{"compound": "isolated neutral Te–W atom pair", "system": "lowest-lying state found, central collision (b = 0), energy in the centre-of-mass frame", "method": "scalar-relativistic ωB97M-V", "remark": "not checked against measurements; lacks spin-orbit coupling, which matters here", "closest-approach distance at 1 eV [angstrom]": 1.975, "closest-approach distance at 3 eV [angstrom]": 1.904, "closest-approach distance at 10 eV [angstrom]": 1.753, "closest-approach distance at 30 eV [angstrom]": 1.548, "closest-approach distance at 100 eV [angstrom]": 1.261}